First-principles data

clean (-111) face of HfO2 in the monoclinic phase, surface Hf atom (bonded to 6 O, and to F of the adsorbate; 1.3 Å below the adsorbate-free surface's top heavy atom; one of 2 alike) beside intact adsorbed WF6, surface concentration Γ = 0.76 nm⁻² by r²SCAN ΔSCF on r²SCAN+rVV10 geometries (remark: its lab check passed, but had no case like this; at best metastable, as a reacted form is lower; less sure for a transition metal in a compound) -> binding energy offset of the hafnium 4f7/2 photoemission peak from the substrate's own peak 0.16 eV, initial-state contribution to the Hf 4f7/2 core-level shift relative to the substrate peak 0.03 eV, core-hole screening contribution to the Hf 4f7/2 BE shift relative to the substrate signal 0.13 eV
α-cristobalite SiO2(101) surface with 4.9 single silanol groups per nm², Hf atom (in C8H19HfN2; bonded to 2 N and C, and to 2 O of the surface) of the adsorbed product of the step O-Hf(NEt2)3* → O-Hf(NEt2)(NEtCHMe)* + HNEt2 (earlier: Hf(NEt2)4 binds at O-H and loses NEt2 as HNEt2), surface concentration Γ = 0.61 nm⁻² by HSE06 ΔSCF on r²SCAN+rVV10 geometries (remark: not checked against measurements; the product may have lower forms; less sure for a transition metal in a compound) -> core-level Hf 4f7/2 binding-energy shift (relative to Hf bonded to 4 N in gaseous Hf(NEt2)4) 0.65 eV